When an O atom (bonded to 2 In and 1 Ga; 3.74 Å from the defect) at an O vacancy holding one H (charge +1; as H on metal; the missing O was bonded to 2 In and 1 Ga; nearest metals Ga at 2.0 Å, In at 2.1 Å, In at 2.7 Å, Ga at 3.0 Å and Zn at 3.3 Å) in low-density a-InGaZnO₄ (ρ = 5.53 g/cm³) is calculated with LAK on r2SCAN geometries (remark: such values missed their lab check; a learned potential made the glass), the quadrupole coupling C_Q of ¹⁷O is 3.60 MHz.
We ran rev-vdW-DF2//PBE0-D3(BJ) on the gas-phase reaction SiH3N(C(CH3)(NCH3))(CH3) → HMe-amd + SiH2 (HMe-amd: N,N'-dimethylacetamidine) (remark: not checked against measurements) and found that its reaction enthalpy at 298 K is 267.2 kJ/mol.
When a N-on-O substitution in B4 ZnO (charge +2, spin 1/2, about Cs symmetry, nucleus: Zn with 3 O at 1.95 to 1.96 Å and 1 N at 2.13 Å, 2.13 Å from the atom with the most spin, mean of 2 alike) is calculated with HSE06 (remark: this charge is never the stable one), the quadrupole coupling eQVzz/h of ⁶⁷Zn is 21.6 MHz, the field-gradient asymmetry η is 0.22, the net spin on the atom (in its Voronoi cell) is 0.037 electrons, the net s spin on the atom (in its PAW sphere) is 0.006 electrons, the net p spin on the atom (in its PAW sphere) is 0.016 electrons and the net d spin on the atom (in its PAW sphere) is 0.013 electrons.
When the reaction Mo((CH3)3CN)2(N(CH3)2)2* → Mo((CH3)3CN)2(N(CH3)2)* + N(CH3)2* on Mo(110) precovered with 9.1 H per nm² (1.75 nm² cell) is calculated with harmonic transition-state theory on r2SCAN+rVV10//rev-vdW-DF2 (remark: the same calculation in rev-vdW-DF2 missed its lab check on clean surfaces' barriers; may be too fast, as any rise to the separated fragments isn't counted), the log10 of the forward rate constant in s⁻¹ (200 °C) is 5.6, the log10 of the forward rate constant in s⁻¹ (300 °C) is 6.9, the log10 of the forward rate constant in s⁻¹ (400 °C) is 7.9 and the log10 of the reaction probability per collision from the gas (300 °C, if the layer doesn't block it) is 0.0.
When wurtzite GaN alloyed with Sc at 50% of the cation sites (film orientation (0001), -2% biaxial strain, Ga₂₄Sc₂₄N₄₈ simulation cell, one quasi-random structure) is calculated with PBEsol (remark: not checked against measurements), the electromechanical coupling kt² is 11.1 %.
When fluorinated anatase TiO2(101), with 5.2 terminal F and 5.2 bridging F per nm² is calculated with r2SCAN on r2SCAN+rVV10 geometries, the electronic dielectric constant (in the middle of a thin slab, along its normal) is 6.1.
When the reaction O-H* + HfCl4 → O-HfCl3* + HCl at a full inhibitor layer of 2,2,6,6-tetramethyl-3,5-heptanedione (enol) (bound by Hthd + OH* → C11H19O2* + H2O; 1.4 per nm²) on OH-terminated amorphous SiO₂ (4.1 OH nm⁻²) (supercell area 1.45 nm², p_gas = 10 Pa) is calculated with transition-state theory on rev-vdW-DF2//r2SCAN+rVV10 (remark: not checked against measurements; a higher saddle may lie on the way; an unconfirmed saddle; one patch of a glass that a learned potential made; the reference layer relaxed to a lower form; the slab has a lower form; with estimated vibrations), the Arrhenius activation energy of the reaction from the adsorbed state (250 °C) is 0.68 eV, the log10 of the rate constant of the reaction from the adsorbed state in s⁻¹ (250 °C) is 6.5, the log10 of the reverse rate constant in s⁻¹ (250 °C) is 10.4 and the log10 of the reaction probability per collision (250 °C) is -3.8.
When Hf₀.₅Zr₀.₅O₂ in the orthorhombic Pbcn structure with 6.25% Ce substitution on the cation sublattice (on a (001) polar-phase template at -1% epitaxial strain, in its own energetically favored orientation, one Hf₁₅Zr₁₅Ce₂O₆₄ quasirandom configuration) is calculated with HSE06 on r2SCAN+rVV10 geometries (remark: not checked against measurements), the energy relative to the polar Pca21 film is 12.6 meV per formula unit.
When the Al interstitial in 2H-MoTe₂ is calculated with HSE06 + a hydrogenic model with r2SCAN's band mass (remark: a lower state may be missing; may be too deep; this method missed its lab check), the transition level above valence band (+1/0) is 1.18 eV and the transition level below conduction band (+1/0) is 0.03 eV.
We ran ωB97M-V//r2SCAN+rVV10 on BH₃ adsorbed on H-terminated Si(100)-(2×1) with one H per dimer atom (non-dissociative adsorption, θ = 0.85 nm⁻²) (remark: not checked against measurements; counts from the monomer, though the vapour can be largely dimers) and found that its adsorption energy (negative if bound) is -0.69 eV.
When HCN adsorbed on Ni(111) is calculated with r2SCAN+rVV10//rev-vdW-DF2 (remark: the same calculation in rev-vdW-DF2 missed its lab check on binding energies), the harmonic free energy of adsorption at 10 Pa (200 °C) is -0.69 eV, the harmonic free energy of adsorption at 10 Pa (300 °C) is -0.44 eV and the harmonic free energy of adsorption at 10 Pa (400 °C) is -0.19 eV.
When Si–Sn bond cleavage in SiF₃-SnH₃ (a cluster model of SiGeSn) by HF₂⁻ in aqueous solution (1 M etchant, 3 more waters treated explicitly, associative channel) is calculated with ωB97M-V/C-PCM//B3LYP-D4 (remark: this method missed its lab check; the change with temperature is unreliable; rough, as its top isn't a saddle), the log10 of the Eyring rate per bond in s⁻¹ (80 °C, 1 mol/L of etchant) is 7.1.
We ran scalar-relativistic ωB97M-V on a pair of neutral Ar and Lu atoms in vacuum (lowest state found, impact parameter b = 0, vs. E_cm) (remark: not checked against measurements) and found that its distance of closest approach (at 1 eV) is 2.411 Å, its distance of closest approach (at 3 eV) is 2.067 Å, its distance of closest approach (at 10 eV) is 1.718 Å, its distance of closest approach (at 30 eV) is 1.408 Å, its distance of closest approach (at 100 eV) is 1.083 Å and its distance of closest approach (at 300 eV) is 0.828 Å.
When the elementary step HCO* + * → CO* + H* on NbSi₂(101̄2) with Si termination is calculated with harmonic transition-state theory on RPBE//rev-vdW-DF2 (remark: the surface itself rearranges), the log10 of the forward rate constant in s⁻¹ (200 °C) is 2.7, the log10 of the forward rate constant in s⁻¹ (300 °C) is 4.6, the log10 of the forward rate constant in s⁻¹ (400 °C) is 5.9 and the log10 of the backward rate constant in s⁻¹ (300 °C, per site at unit coverages) is -2.3.
We ran r2SCAN+rVV10 on perovskite SrTiO3 ((110) film clamped to the lattice of SrRuO3, space group Cc, pseudocubic axes a ≤ b) (remark: not checked against measurements; its symmetry isn't settled) and found that its lattice constant a is 3.899 Å, its lattice constant b is 3.899 Å, its lattice constant c is 3.910 Å, its volume per formula unit is 59.44 Å³, its mean bond angle at the anions that join octahedra is 172.7 degrees and its largest deviation of a cell angle from 90° is 0.3 degrees.
When cubic W [Im3̄m, no. 229] (constant hydrostatic P = 4 GPa, tension ∥ [100], other σ_ij relaxed, σ and ε referenced to the state under P alone) is calculated with RPBE, the true tensile stress (at 15% tensile strain) is 28.5 GPa, the true tensile stress (at 16.2% tensile strain) is 28.2 GPa and the true tensile stress (at 17.5% tensile strain) is 27.3 GPa.
When a surface Rh atom (bonded to 9 Rh, and to Ta of the adsorbate; level with the adsorbate-free surface's top heavy atom) beside intact adsorbed TaF5 on bare Rh(111) (coverage 1.01 per nm²) is calculated with RPBE ΔSCF on r2SCAN+rVV10 geometries (remark: its lab check passed, but had no case like this), the core-level Rh 3d5/2 binding energy (from the Fermi level, calibrated to one measured line) is 306.82 eV and the core-level Rh 3d5/2 binding-energy shift (relative to the substrate's own line) is -0.40 eV.
We ran r2SCAN+rVV10 on a C atom (in C4H10AlO; bonded to 3 H and Al) of the adsorbed product of the step O-H* + AlMe2(OiPr) → O-AlMe(OiPr)* + CH4 on hydroxylated α-Al2O3(0001), with 15.3 bridging OH per nm² (coverage 0.73 per nm²) (remark: the product may have lower forms) and found that its shortest bond length C-H is 1.09 Å, its longest bond length C-H is 1.10 Å, its bond length C-Al is 1.97 Å and its height above the adsorbate-free surface's top heavy atom is 2.8 Å.
When one V adatom on free-standing monolayer 1H-MoS₂ with a 21.8° pentagon-heptagon tilt boundary containing S-S bonds is calculated with HSE06+rVV10 on r2SCAN+rVV10 geometries (remark: the same calculation in r2SCAN+rVV10 missed its lab check), the binding energy (at its deepest site, against the free atom, positive if bound) is 6.56 eV, the energy relative to the free atom (at the transition state for passing through) is -4.55 eV, the energy relative to an adatom on the pristine sheet (at its deepest site) is -4.56 eV and the energy relative to an adatom on the pristine sheet (at the transition state for passing through) is -2.54 eV.
When gaseous n-C3F7 (name: heptafluoropropyl radical) is calculated with ωB97M-V//ωB97X-D3(BJ), the C 2p share of the extra electron's orbital in the relaxed anion is 53 %, the F 2p share of the extra electron's orbital in the relaxed anion is 22 %, the C 2s share of the extra electron's orbital in the relaxed anion is 20 %, the share of the extra electron's orbital in the relaxed anion that lies outside the free atoms' occupied shells is 6 % and the root-mean-square radius of the extra electron's orbital in the relaxed anion is 1.3 Å.
We ran DD-PBE0 on HSE06 geometries on a B–B defect pair (B_Ga–B_Ga) in α-GaN (charge +1, spin 1/2, about C1 symmetry, nucleus: N with 1 B at 1.60 Å and 2 Ga at 2.00 to 2.01 Å, with the most spin) and found that its isotropic ¹⁴N hyperfine coupling a is 30.6 MHz, its axial ¹⁴N hyperfine coupling b (A∥ = a + 2b) is 37.9 MHz, its quadrupole coupling eQVzz/h of ¹⁴N is 3.88 MHz and its net spin on the atom (in its Voronoi cell) is 0.810 electrons.
When wurtzite AlN alloyed with Mg and Hf at 8.33% and 8.33% of the cation sites, respectively ((0001) growth plane, 0% biaxial strain, one quasi-random Al₄₀Mg₄Hf₄N₄₈ simulation cell, free of domain walls) is calculated with r2SCAN+rVV10 (remark: not checked against measurements), the elastic constant C11 is 358 GPa, the elastic constant C12 is 142 GPa, the elastic constant C13 is 117 GPa, the elastic constant C33 is 305 GPa and the elastic constant C44 is 110 GPa.
When a C-on-Si substitution in beta-Si₃N₄ (charge -3, spin 1/2, about C1 symmetry, nucleus: Si with 4 N at 1.72 to 1.77 Å, 2.92 Å from the atom with the most spin) is calculated with HSE06 (remark: this charge is never the stable one; the isotropic part lacks core polarization), the isotropic ²⁹Si hyperfine coupling a is -24.3 MHz and the axial ²⁹Si hyperfine coupling b (A∥ = a + 2b) is -2.36 MHz.
When the second intermediate in the aqueous oxidation of the Si-H bond of Si(SiH3)2(OH)-H (a cluster model of silicon) by peracetic acid (3 further explicit waters, etchant at 1 mol/L, multistep oxidation; at this point: adduct) is calculated with ωB97M-V/SMD//B3LYP-D4, the Si-H Wiberg bond order (bond to the leaving group) is 0.92, the intrinsic atomic orbital charge on the central Si is 0.61 e and the intrinsic atomic orbital charge on the leaving H is -0.14 e.
When perovskite SrTiO₃:Ba (3 Ba_Sr per 4 f.u.) (lowest arrangement found, (110) film clamped to the lattice of SrRuO3, space group Pmm2) is calculated with PBEsol (remark: not checked against measurements; for one orientation of the dopants), the lowest zone-center optical phonon (20-atom cell, no LO-TO splitting) is 99 cm-1 and the highest zone-center optical phonon (20-atom cell, no LO-TO splitting) is 800 cm-1.
We ran HSE06 on r2SCAN geometries on an In atom (bonded to 5 O and 1 H; to 5 O without the defect; 2.09 Å from the defect) at an O vacancy holding one H (charge +1; as H on metal; the missing O was bonded to 4 In; nearest metals In at 2.1 Å, In at 2.2 Å, In at 2.3 Å, In at 3.0 Å and Ga at 3.3 Å) in amorphous oxide of In and Ga in the atomic ratio 3:1 (remark: such values missed their lab check, which had only other elements; a learned potential made the glass) and found that its quadrupole coupling C_Q of ¹¹⁵In is 106 MHz.
We ran ωB97X-D3(BJ) on gaseous SiEt(OMe)2⁻ (singlet, anion of: ethyldimethoxosilicon) and found that its zero-point energy is 4.056 eV.
When Hf on In's site in zinc-blende InP [F-43m] (charge +1, no free-carrier scattering, 1e20 defects/cm³) is calculated with r2SCAN + T-matrix and Boltzmann transport (remark: this method missed its lab check on dopants that give free carriers; the defect's scattering is probably a little low), the lattice thermal conductivity at 300 K (with only the defect's force-constant change) is 34.5 W/(m K).
When the second transition state in the aqueous cleavage of the B-O bond of [B(OH)2(OOH)-OH]⁻ by H2O2 (keeping its O-O bond) (3 further explicit waters, etchant at 1 mol/L, dissociative path; at this point: B-O forms) is calculated with ωB97M-V/SMD//B3LYP-D4, the intrinsic atomic orbital charge on the central B is 0.90 e, the intrinsic atomic orbital charge on the leaving O is -0.82 e and the B-O Wiberg bond order (forming bond) is 0.18.
We ran r2SCAN-D4//PBE0-D3(BJ) on the gas-phase reaction PH3 + HF → PH2F + H2 (remark: not checked against measurements; the barrier from the reactants' complex may be much higher) and found that its activation enthalpy at 298 K (one step, from separated reactants) is 240.3 kJ/mol.
When wurtzite Al0.83Sc0.17N with Gd on 16.7% of the cation sites (stress-free, one quasi-random Al32Sc8Gd8N48 cell, single domain) is calculated with PBEsol (remark: the same calculation in r2SCAN+rVV10 missed its lab check), the piezoelectric constant d33 is 19.5 pm/V, the piezoelectric constant d31 is -7.8 pm/V, the piezoelectric constant d15 is -4.5 pm/V and the piezoelectric constant d33,f of a clamped film (along c) is 10.46 pm/V.
When a Si atom (bonded to 2 N at 1.73 to 1.78 Å and 2 Si at 2.27 to 2.45 Å; 0.3 Å into the amorphous Si2N2O from the interface) in a stack of Si₂N₂O on (001) silicon is calculated with HSE06 (remark: one small model of the interface), the intrinsic-atomic-orbital (IAO) charge of Si (ground state) is 0.82 e.